Compound & Space group & System & Method & Remark & Result \\
\hline
K$_3$LaBr$_6$ & R$\bar{3}$ & Na at the K position (Na$_{K}$) (site 1 of 2), on 1 of 12 sublattice sites & AM05 & doubtful: it includes the strain energy of another functional's geometry & substitution energy E$_{sub}$ 0.56 eV \\
MgZr2Pt & - & (110) film, about 12 Å thick & r2SCAN & - & near-Fermi-level density of states (DOS, window half-width ≈ 0.2 eV) 0.653 states/eV per atom \\
InGa$_3$N$_2$As$_2$ & R3m & (11$\bar{2}$0) surface plane, 3.6 Å thin film & HSE06 & - & calculated E$_{gap}$ 2.45 eV \\
Tb$_2$O$_2$Te & I4/mmm & (101) surface plane, 3.7 Å thin film & PBEsol+SOC & - & net spin moment 2.37 μB/atom \\
Sc$_4$HfN$_5$ & Immm & (010) surface plane, 8.9 Å thin film & HSE06 & doubtful & E$_{vac}$ − E$_F$ 2.06 eV \\
VCo2Si3 & R3m & (11-20) surface, 7.5 Å film & r²SCAN-L & - & calculated E$_{gap}$ 0.00 eV \\
TiSnSe$_4$ & P$\bar{3}$m1 & Hf at the Sn position (Hf$_{Sn}$), on 1 of 8 sublattice sites & rVV10 & - & substitution energy E$_{sub}$ -2.55 eV \\
potassium permanganate(001) slab & Pnma & 11.1 Å thin film & HSE06 & - & average nearest-neighbor distance 1.779 Å; z$_{max}$ − z$_{min}$ of the slab's atomic positions 10.68 Å; smallest interatomic separation 1.562 Å \\
Tl$_2$TiCl$_2$Br$_4$ & C2/m & (110) surface plane, 11.5 Å thin film & r²SCAN+rVV10+SOC & doubtful: it includes the strain energy of another functional's geometry & surface energy 0.14 J m-2 \\
SrVO$_2$H & P4/mmm & Mn at the vanadium position (Mn$_{V}$), on 1 of 8 sublattice sites & r²SCAN-L & doubtful: it includes the strain energy of another functional's geometry & substitution energy E$_{sub}$ 1.19 eV \\
CuAu$_2$Te$_4$ & C2/m & - & PET-OMAD-S (machine-learned potential) & - & compression modulus 78 GPa \\
SrAu2Al2 & P4/nmm & (100) surface, 8.9 Å film & HSE06 & doubtful: it includes the strain energy of another functional's geometry & surface energy 0.95 J m-2 \\